DFT results

We ran r2SCAN meta-GGA on interstitial oxygen impurity at the Σ17 asymmetric grain boundary (1 -5 5)/(-7 -1 1) in body-centred cubic molybdenum, misorientation angle 61.9° (site ranked 38 of 60 from the most stable by a learned potential, 0.71 solute atoms per nm²) (remark: not checked against measurements; may depend on the cell's size) and found that its segregation energy from its most stable site in bulk Mo (negative if bound) is -0.76 eV.